crystal, space group, theory, remark, E_form [eV per atom]
monoclinic LuAlO₃, P2₁/m, optB88-vdW, -, -3.66
monoclinic Ag₃BiSe₄, C2/m, LDA, -, -0.10
trigonal SrSn₂Te₃, P-3m1, LDA, -, -0.74
Rb2ZrClI3Br2, Cm, PET-OMat-S (machine-learned potential), -, -1.63
trigonal Fe₃Al₂Sn, P-3m1, LDA, doubtful: it includes the strain energy of another functional's geometry, -0.10
monoclinic Ta₂Nb₄CN₂, C2, r²SCAN, -, -0.94
trigonal W₃Rh₂Pt, P3m1, HSE06, -, 0.03
tetragonal Sc₂AuAg₃, P4mm, HSE06, doubtful: it includes the strain energy of another functional's geometry, -0.47
trigonal BaGaBi, P3m1, r²SCAN, -, -0.74
cubic Ba₂AlBiO₆, Fm-3m, PBEsol, -, -2.36
monoclinic PbH₄O₂BrCl, Cm, PBEsol, -, -1.07
tetragonal Ca₂PtSn, P4/mmm, OFR2, -, -0.76
KTlBa2Br6, R3, r2SCAN-L, -, -2.10
monoclinic MgNi₂O₃, C2/m, HSE06, -, -1.94
monoclinic Tl₂Ga₂S₃Se, Cm, r²SCAN, doubtful: it includes the strain energy of another functional's geometry, -0.70
tetragonal Co₂AuSi₂, P4/mbm, LAK, doubtful: it includes the strain energy of another functional's geometry, 0.03